Simulation summary

MgHg5S6 (space group C2), (110) surface by DFT (r2SCAN) → specific surface energy 0.23 J/m²
Er2 F9 I1 Na1 O3 Rb3 (space group R3m, No. 160) by DFT (r2SCAN) → formation energy -3.06 eV atom⁻¹
(1 1 0) In2 K1 Na9 O8 surface (space group Pnma, No. 62) by DFT (r2SCAN) (remark: may be polar) → specific surface energy 0.85 J/m²
Bi1 Fe1 Pa1 (space group F-43m, No. 216) by DFT (r2SCAN) → atomic volume 22.7 Å3/atom
Al1 N2 Si1 Ti4 (space group P-6m2, No. 187) by DFT (r2SCAN) → bulk elastic modulus 178 GPa
YNiC2 (space group Amm2), (111) surface, no spin by DFT (r2SCAN) → specific surface energy 1.50 J/m²
Sr2CuO2Cl (space group R-3m), (0001) surface by r2SCAN+rVV10 → specific surface energy 0.68 J/m²
vanadium disulfide (space group I-4m2, No. 119) by DFT (r2SCAN) → formation energy -0.99 eV atom⁻¹
chromium vanadate (space group Cc, No. 9) by r2SCAN+U → net spin moment 0.50 Bohr magnetons per atom
(1 0 0) Ca1 O4 Y2 surface (space group Fd-3m, No. 227) by DFT (r2SCAN) (remark: may be polar) → specific surface energy 1.60 J/m²
YZrNbB6 (space group R3m) by DFT (r2SCAN) → ρ(300 K) for 8 nm × 8 nm wire from r2SCAN 43.3 μΩ-cm
MgHg (space group Pm-3m), spin-orbit: if heavy by the Boltzmann equation for a metal (r2SCAN, scaled by Ziman's formula, with PBEsol's spin-orbit correction) → phonon contribution to the resistivity at 77 K from Ziman's formula with the r2SCAN functional and any spin-orbit coupling (SOC) correction 2.23 μΩ-cm
(0001) Ca1 La1 N1 Na3 surface (space group P3m1, No. 156) by r2SCAN+rVV10 → specific surface energy 0.42 J/m²
GaAlP2 (space group P3m1) by DFT (r2SCAN) → atomic volume 20.4 Å3/atom
calcium-ferrite-type CaCo2O4 by DD-r2SCANH → bandgap difference (lowest direct − fundamental, DD-r2SCANH) 0.00 eV
Ca5 Te7 Y2 (space group I4/mmm, No. 139), spin-orbit: if heavy by Eliashberg theory (on r2SCAN's linear response, with PBEsol's spin-orbit correction) → superconducting transition temperature from isotropic Eliashberg theory 2.6 K, anisotropic Migdal–Eliashberg critical temperature T_c (r²SCAN, SOC-corrected where applicable) 5.6 K, λ_ep 0.78, ω_log (r2SCAN, with any SOC correction) 6.8 meV, Sommerfeld constant from r2SCAN with any spin-orbit coupling correction included 11.17 mJ/(mol K²), London magnetic penetration depth of the defect-free crystal (r2SCAN plus any SOC correction) 107 nm
Al3 C1 Hf3 (space group Fd-3m, No. 227) by DFT (r2SCAN) → formation energy -0.59 eV atom⁻¹
Ge3 Si1 Sn8 (space group P-4, No. 81) by hybrid DFT (HSE06) → calculated minimum vertical gap between the valence and conduction bands 1.06 eV
tetragonal rutile tin dioxide, temperature: 300 by Boltzmann equation in the hybrid HSE06 → HSE06-BTE ⟨κ_l⟩ at 300 K 46.92 W/(m·K), lattice thermal conductivity along the least conductive direction at 300 K (BTE, HSE06) 39.73 W/(m·K), max/min LTC anisotropy at 300 K (DFT-HSE06 + BTE) 1.54, average phonon linewidth as a percentage of frequency at 300 K from a BTE calculation at the HSE06 level 0.69 %, ratio of coherences' conductivity κ_C to total lattice thermal conductivity at 300 K (Boltzmann equation, HSE06) 0.36 % [measured: thermal conductivity = 30.3 W/(m K) (ceramic, 311 K, 98% SnO2, bulk density 6.62 g/cm3)]
Bi1 Sb1 Se1 Te2 (space group R3m, No. 160) by DFT (r2SCAN) → bulk elastic modulus 21 GPa
1T-hafnium disulfide by HSE06, on the structure from r2SCAN+rVV10 → optical dielectric constant ε_∞ calculated with HSE06 6.87 [measured: electronic permittivity = 5.3 (CdI2 type, in the basal plane, 298 K, infrared reflectance)]
Al2 Ge1 Mg1 N4 (space group Pmn21, No. 31), temperature: 300 by DFT (r2SCAN) → lattice thermal conductivity along the c axis at 300 K (BTE, r2SCAN) 93.43 W/(m·K)
Al6O3N4 (space group P63/mmc) by a symmetry test for piezoelectricity → maximum electromechanical coupling coefficient k_t² 0.0 %, maximum longitudinal piezoelectric strain coefficient 0.0 pC/N, magnitude of the longitudinal piezoelectric coefficient d_33 along c 0.0 pC/N, maximum longitudinal piezoelectric constant e_33 0.00 C m⁻², highest e31,f of a substrate-clamped film 0.00 C m⁻², piezoelectric voltage coefficient g_33 along the direction of its maximum 0.0 mV m/N
CsAu3S2 (space group P-3m1), temperature: 900, bands: hse06, carriers: holes, doping: 19 by AMSET without the carriers' screening of phonons (r2SCAN's bands fitted to HSE06's, with spin-orbit coupling) → μ_p at 900 K from AMSET 3 cm2/V·s, AMSET hole mobility along the second-best axis at 900 K 4 cm2/V·s, POP share of the total hole scattering rate at 900 K (pure crystal) 87 %, intrinsic hole–polar-phonon scattering rate at 900 K 651.5 per ps, hole mobility at p = 10¹⁹ cm⁻³ and 900 K (AMSET) 3 cm2/V·s, hole conductivity σ_p from AMSET (10¹⁹ holes/cm³, 900 K) 5 S/cm